Simulation summary

H-terminated Si(001)-(2×1), band of the Si-H stretch of SiH bonded to three Si (2 modes per cell) at the reacting site after the step H* + H* → H2(g) (with one atom from each of two neighbouring top atoms that aren't dimerised (SiH-H and SiH-H); each site atom also has an outer H), lateral cell size 2.4 nm²
functional: DFT (PBEsol)
remark: the product may have lower forms
intensity-weighted mean harmonic frequency: 2096 cm-1